| crystal | space group | system | functional | remark | result |
|---|---|---|---|---|---|
| a-Al2O3 | - | one Ar atom, energetically preferred site in one glass model, centered 2.51 Å from the nearest atom of the unperturbed network, closest approach Ar–O at 2.69 Å | rev-vdW-DF2 on r2SCAN+rVV10 geometries | not checked against measurements; a learned potential made the glass | solution energy (relative to the free gas, negative if bound) 0.84 eV |
| amorphous ZrO2 with one added Cu atom | - | q = +2, midgap Fermi level, mean over the most stable site in each supercell | r2SCAN+rVV10 on r2SCAN geometries | not checked against measurements; a learned potential made the glass | formation energy with μ_Cu = E(bulk Cu) 0.48 eV; solution energy relative to a free Cu atom -3.65 eV |
| ZrN (zirconium nitride) | No. 225 | Ru_N center | DFT-r2SCAN | not checked against measurements | E_sol(Ru) vs. bulk Ru and N2 7.06 eV |
| MoP (molybdenum phosphide) | No. 187 | Ru_P center | optB86b-vdW on r2SCAN geometries | not checked against measurements | E_sol(Ru), μ_Ru = E_bulk(Ru), μ_P = E_bulk(P) 4.46 eV |
| AuAl2 (purple plague) | No. 225 | fluorine trapped by the aluminum vacancy, F coordinated by 1 Al, vacancy formation energy included, F referenced to gas-phase F2 and removed Al to elemental Al | PBEsol on rescaled r2SCAN geometries | not checked against measurements; it has a very soft mode at the vacancy, so its vibrations are rough | impurity solution energy after r2SCAN zero-point correction -0.59 eV |
| amorphous SiBCN with 8% H (modelled as Si28B24N54C8H10) | - | one H2 molecule, at one cell's lowest site, centred 2.31 Å from the nearest atom of the undisturbed glass, closest contact H to H 2.31 Å | r2SCAN on r2SCAN+rVV10 geometries | not checked against measurements; the glass is a bond-switching model; for the intact gas, which may also react with the glass | solution energy (relative to the free gas, negative if bound) -0.06 eV |
| TaC (tantalum carbide) | No. 225 | Ge_C center | PBEsol on r2SCAN geometries | not checked against measurements | dissolution energy of Ge with bulk Ge and diamond as reference states 4.29 eV |
| Ni3Si (trinickel silicide) | No. 221 | fluorine trapped by the silicon vacancy, F neighboring 12 Ni, incl. Si vacancy formation, μ_F from F2(g), μ_Si from pure Si | r2SCAN+rVV10 on rescaled r2SCAN geometries | not checked against measurements; it has a very soft mode at the vacancy, so its vibrations are rough | impurity solution energy after r2SCAN zero-point correction 2.53 eV |
| TiSi2 (titanium disilicide) | No. 70 | oxygen trapped by the silicon vacancy, O coordination: 1 Si + 2 Ti, incl. E_f of the Si vacancy, μ_O from O2(g), μ_Si from elemental Si | RPBE on rescaled r2SCAN geometries | not checked against measurements | E_sol (no ZPE) -0.09 eV; impurity solution energy after r2SCAN zero-point correction -0.06 eV |
| TiAl3 | I4/mmm | Cu on Al's site, the lowest of the inequivalent sites | optB86b-vdW on r2SCAN geometries | not checked against measurements | E_sol(Cu), μ_Cu = E_bulk(Cu), μ_Al = E_bulk(Al) 0.72 eV |
| amorphous Si4O5N2 with one added Cu atom | - | q = +2, midgap Fermi level, mean over the most stable site in each supercell | HSE06 on r2SCAN geometries | not checked against measurements; a learned potential made the glass | solution energy relative to a free Cu atom 0.57 eV |
| one In interstitial in porous carbon-doped oxide (SiCOH) with a methyl-to-Si ratio of 2/3 | - | charge state 0, ground-state site in each structural model, averaged over models | HSE06 on r2SCAN geometries | not checked against measurements; the glass is a bond-switching model | solution energy relative to a free In atom -0.20 eV |
| TiC (titanium carbide) | No. 225 | boron trapped by the titanium vacancy, B next to 4 C, host C displaced off the lattice sites, including the vacancy's formation, B taken from α-rhombohedral B, removed Ti referred to the pure element | r2SCAN+rVV10 on rescaled r2SCAN geometries | not checked against measurements | E_sol (no ZPE) 5.50 eV |
| an extra Sr atom in organosilicate glass (SiCOH) with one methyl group to each Si | - | charge +2, Fermi level at mid-gap, mean over cells' lowest sites | DD-PBE0 on r2SCAN geometries | not checked against measurements; the glass is a bond-switching model | solution energy relative to a free Sr atom -3.39 eV |
| Mo (molybdenum) | No. 229 | Cl_i center, preferred site, Cl from HCl with H2 evolution | r2SCAN+rVV10 on rescaled r2SCAN geometries | not checked against measurements | E_sol (no ZPE) 7.05 eV; impurity solution energy after r2SCAN zero-point correction 7.08 eV |
| amorphous Si3N4 with one added Cu atom | - | q = +1, midgap Fermi level, mean over the most stable site in each supercell | DFT-r2SCAN | not checked against measurements; a learned potential made the glass; the guest binds to a flaw of the glass in some cells | formation energy with μ_Cu = E(bulk Cu) 1.17 eV; solution energy relative to a free Cu atom -2.72 eV |
| Ti5Si3 (pentatitanium trisilicide) | No. 193 | Cu_Si center | DFT-r2SCAN | not checked against measurements | E_sol(Cu), μ_Cu = E_bulk(Cu), μ_Si = E_bulk(Si) 2.21 eV |
| MoN (molybdenum mononitride) | No. 62 | Si_Mo center, element-rich limits at μi = μi(pure element) or where a vacancy formation energy reaches zero, other compounds neglected | optB86b-vdW on r2SCAN geometries | not checked against measurements; the perfect host can distort, which makes this less sure; may not be converged with the cell's size | defect formation energy of dissolved Si, Mo-rich chemical potentials, bulk Si reference 1.77 eV; defect formation energy of dissolved Si, N-rich chemical potentials, bulk Si reference 0.70 eV |
| CoSi2 | Fm-3m | Ti on Co's site | RPBE on r2SCAN geometries | not checked against measurements | E_sol(Ti), μ_Ti = E_bulk(Ti), μ_Co = E_bulk(Co) 2.08 eV |
| amorphous WSi2 with one added Ti atom | - | atom relaxed after insertion at the largest voids, unweighted mean over sites | PBEsol on r2SCAN geometries | not checked against measurements; a learned potential made the glass | formation energy with μ_Ti = E(bulk Ti) -1.33 eV |
| BSG dielectric containing four boron atoms per 15 silicon atoms (represented by Si30B8O72) | - | one H2 molecule, energetically preferred site in one glass model, centered 2.86 Å from the nearest atom of the unperturbed network, closest approach H–O at 2.61 Å | rev-vdW-DF2 on r2SCAN+rVV10 geometries | not checked against measurements; the glass is a bond-switching model | solution energy (relative to the free gas, negative if bound) -0.11 eV |
| an extra Ru atom in amorphous Ta3N5 | - | charge +4, Fermi level at mid-gap, mean over cells' lowest sites | PBEsol on r2SCAN geometries | not checked against measurements; a learned potential made the glass; the glass settled further in some cells | formation energy with μ_Ru = E(bulk Ru) 0.14 eV; solution energy relative to a free Ru atom -7.62 eV |
| HfN (hafnium nitride) | No. 225 | F_i center, lowest-energy site, F coordinated by 4 Hf and 4 N, relative to gas-phase F2 | r2SCAN+rVV10 on rescaled r2SCAN geometries | not checked against measurements | E_sol (no ZPE) -0.01 eV; impurity solution energy after r2SCAN zero-point correction 0.06 eV |
| Re (rhenium) | No. 194 | Ta_Re center | RPBE on r2SCAN geometries | not checked against measurements | heat of solution of Ta from bulk tantalum 0.44 eV |
| an extra Cu atom in silicon-rich hydrogenated amorphous silicon nitride (SiN:H) with 13% H | - | charge 0, mean over cells' lowest sites | PBEsol on r2SCAN geometries | not checked against measurements; the glass is a bond-switching model; the guest binds to a flaw of the glass in some cells | formation energy with μ_Cu = E(bulk Cu) 1.83 eV; solution energy relative to a free Cu atom -2.24 eV |
| a-HfSiO4 | - | one Ne atom, energetically preferred site in one glass model, centered 3.21 Å from the nearest atom of the unperturbed network, closest approach Ne–O at 3.21 Å | r2SCAN+rVV10 | not checked against measurements; a learned potential made the glass | solution energy (relative to the free gas, negative if bound) -0.16 eV; E_sol(with ZPE) − E_sol(without ZPE) 0.01 eV |
| single Rh atom inserted into an amorphous SiCN:H network with 39 at.% H | - | q = +1, midgap Fermi level, mean over the most stable site in each supercell | DFT-r2SCAN | not checked against measurements; the glass is a bond-switching model; the glass settled further in some cells | formation energy with μ_Rh = E(bulk Rh) 2.06 eV; solution energy relative to a free Rh atom -3.35 eV |
| Ti2N (dititanium nitride) | No. 136 | Ta_Ti center, element-rich limits at μi = μi(pure element) or where a vacancy formation energy reaches zero, other compounds neglected | optB86b-vdW on r2SCAN geometries | not checked against measurements | defect formation energy of dissolved Ta, Ti-rich chemical potentials, bulk Ta reference 0.67 eV; defect formation energy of dissolved Ta, N-rich chemical potentials, bulk Ta reference -1.51 eV |
| WC (tungsten carbide) | No. 187 | Mn_W center | DFT-r2SCAN | not checked against measurements | E_sol(Mn), μ_Mn = E_bulk(Mn), μ_W = E_bulk(W) 1.59 eV |
| amorphous MgAl2O4 with one added Cu atom | - | q = +2, midgap Fermi level, mean over the most stable site in each supercell | DFT-r2SCAN | not checked against measurements; a learned potential made the glass | formation energy with μ_Cu = E(bulk Cu) 2.77 eV; solution energy relative to a free Cu atom -1.13 eV |
| amorphous Ta36Si14N50 with one added Ru atom | - | atom relaxed after insertion at the largest voids, unweighted mean over sites | DFT-r2SCAN | not checked against measurements; a learned potential made the glass; the glass settled further at some sites | formation energy with μ_Ru = E(bulk Ru) 0.47 eV |
| amorphous Si-O-C network in which 9% of the atoms are C and none are H (model stoichiometry Si42C10O64) | - | one HCl molecule, energetically preferred site in one glass model, centered 3.29 Å from the nearest atom of the unperturbed network, closest approach H–O at 2.17 Å | r2SCAN on r2SCAN+rVV10 geometries | not checked against measurements; the glass is a bond-switching model; for the intact gas, which may also react with the glass | solution energy (relative to the free gas, negative if bound) -0.25 eV |